crystal; symmetry; theory; remark; result
C₁₂H₁₀Br₆CuN₂O₂; P2₁/c; r2SCAN+rVV10; -; formation energy -0.1 eV/atom
CuNd₂Ge₂O₈; Cm; r²SCAN; "4f levels left out; 4f moments left out"; "hydrostatic pressure coefficient of the energy gap -7.5 meV/GPa; computed dE_g/d ln V 0.69 eV; computed derivative of the smallest direct gap with respect to ln V 1.78 eV; d ln μ/d ln V of the magnetic moment μ 0.23; B 92.1 GPa"
C₅H₄ClN₃O₂; Pnma; r2SCAN+rVV10; -; "average C Bader charge 0.46 e; average H Bader charge 0.31 e; average O Bader charge -0.52 e; average N Bader charge -0.76 e; average Cl Bader charge -0.21 e"
Pt₃Ir₂Rh₃; Immm; r²SCAN; -; "R at λ = 450 nm 76 %; R at λ = 550 nm 78 %; R at λ = 633 nm 80 %; R at λ = 650 nm 80 %"
C₈H₁₆N₂O₄; P2₁; r2SCAN+rVV10; -; "mean Bader atomic volume of carbon 7.2 Å^3; mean Bader atomic volume of hydrogen 5.5 Å^3; mean Bader atomic volume of oxygen 16.6 Å^3; mean Bader atomic volume of nitrogen 12.9 Å^3"
Co₂Mn₅Cr; I4/mmm; r²SCAN; -; "mean Bader atomic volume of chromium 12.4 Å^3; mean Bader atomic volume of manganese 12.4 Å^3; mean Bader atomic volume of cobalt 13.9 Å^3"
Al₄Ag₈Ca; I4/mmm; r²SCAN; -; "unscreened Drude plasma energy 4.83 eV; smallest eigenvalue of the unscreened plasma frequency tensor 4.62 eV; lowest volume plasmon energy Ep 7.79 eV; plasmonic quality factor −ε1/ε2 at 633 nm 0.77; total solar absorptance of an opaque surface 29 %; luminous transmittance of a 10 nm thick film 26 %"
Am₃Ba₄O₁₀; I4/mmm; r²SCAN; -; computed band gap 0.0 eV
MnCs₄SbCl₁₂; P4/mmm; r2SCAN+U+rVV10; -; valence-band separation Ev1 − Ev2 within the VBM spin channel 0.76 eV
C11H10ClN3O; P-1; r2SCAN+rVV10 shifted to the HSE06 gap; -; "direct-transition absorption onset at α = 1 × 10⁴ cm⁻¹ 4.38 eV; computed absorption onset relative to the band gap 0.01 eV; direct-transition absorption onset at α = 10 × 10⁴ cm⁻¹ 4.41 eV; direct absorption coefficient at 589 nm 0.00 per μm; η_max of an ideal 0.5 μm thick solar cell (direct transitions only) 0.0 %"
Pt₆NiMn₂; Fmmm; r²SCAN; -; formation energy -0.4 eV/atom
CuNi₂Zr₂; Immm; r²SCAN; -; "unscreened Drude plasma energy 4.06 eV; smallest eigenvalue of the unscreened plasma frequency tensor 3.12 eV; lowest volume plasmon energy Ep 14.96 eV; plasmonic quality factor −ε1/ε2 at 633 nm 0.13; total solar absorptance of an opaque surface 39 %; luminous transmittance of a 10 nm thick film 21 %"
TiCoF₆; C2/m; r2SCAN+U; -; "ΔE_hull 0.0 meV atom⁻¹; density ρ 3.32 g/cc"
RhNiFeV; Pmmm; r²SCAN; -; "unscreened Drude plasma energy 4.10 eV; smallest eigenvalue of the unscreened plasma frequency tensor 4.03 eV; lowest volume plasmon energy Ep 10.98 eV; total solar absorptance of an opaque surface 36 %; luminous transmittance of a 10 nm thick film 8 %; hyperbolic bandwidth 0.00 eV"
Zn₃Ti₂; I4/mmm; r²SCAN; -; "hyperbolic bandwidth 0.00 eV; mean ε2 over 800–2500 nm (interband only, no Drude term) 27"
ZnHf₆Se₂; P6̄2m; r²SCAN; -; volume 19 Å³/atom
Sn₂Al₃NiSc₃; P6̄2m; r²SCAN; -; bulk modulus K 89 GPa
RbVO(SO4)2; P212121; r²SCAN; -; "nearest-neighbour bond length d(S–O) 1.43 Å; nearest-neighbour bond length d(V–O) 1.55 Å; nearest-neighbour bond length d(Rb–O) 2.77 Å"
ZnRhCoNb; F4̄3m; r²SCAN; -; "real part of the dielectric function at 633 nm 16; absorptive part ε2 of the complex permittivity for 633 nm light 25"
Ba2Ca12Ga7; P-6; r²SCAN; -; D(EF) 0.57 per eV per atom
Al₂Ir₂Sc; P4/mbm; r²SCAN; -; "elastic constant C11 230 GPa; elastic constant C12 231 GPa; elastic constant C13 85.1 GPa; elastic constant C33 432 GPa; elastic constant C44 74.4 GPa; elastic constant C66 46.5 GPa"
In₈Ag₃Ca₃; Immm; r²SCAN; -; D(EF) 0.24 per eV per atom
Au₂AgPt; Cm; r²SCAN; -; "hyperbolic bandwidth 0.00 eV; mean ε2 over 800–2500 nm (interband only, no Drude term) 25"
PaRu3Ga2; P-3m1; r²SCAN; -; "6d-projected local density of states at the Fermi level per eV per protactinium atom 0.18; 5f-projected local density of states at the Fermi level per eV per protactinium atom 0.22; 4d-projected local density of states at the Fermi level per eV per ruthenium atom 0.43; 4s-projected local density of states at the Fermi level per eV per gallium atom 0.046; 4p-projected local density of states at the Fermi level per eV per gallium atom 0.12"